Simulation summary

formula & method & remark & result \\
\hline
In/a-Al$_{2}$O$_{3}$ interface & r2SCAN with HSE06 band edges & a learned potential made the glass; doubtful & hole barrier height 4.498 eV \\
Sr(111) coating on OsO$_{2}$(110) (rutile type) & r2SCAN+rVV10 & this method failed its lab check & separation work 2.93 J m⁻²; min(W$_{sep}$, 2γ_metal) 0.86 J m⁻²; Young–Dupré contact angle 0 degrees \\
In$_{0.5}$Al$_{0.5}$As/In$_{0.9375}$Al$_{0.0625}$As$_{0.125}$P$_{0.875}$ heterojunction grown on InP(001) & HSE06 + spin-orbit coupling & - & conduction band step from In$_{0.5}$Al$_{0.5}$As to In$_{0.9375}$Al$_{0.0625}$As$_{0.125}$P$_{0.875}$ -0.201 eV; valence band step from In$_{0.9375}$Al$_{0.0625}$As$_{0.125}$P$_{0.875}$ to In$_{0.5}$Al$_{0.5}$As 0.134 eV; calculated E$_{g}$(In$_{0.5}$Al$_{0.5}$As) 1.429 eV; calculated E$_{g}$(In$_{0.9375}$Al$_{0.0625}$As$_{0.125}$P$_{0.875}$) 1.362 eV \\
film of hexagonal Ti$_{2}$GaN(0001) on monoclinic LaNbO$_{4}$(010) & r2SCAN+rVV10 with HSE06 band edges & this method failed a lab check: a barrier's change between two metals on one substrate & electron barrier height 0.87 eV; hole barrier height 4.39 eV \\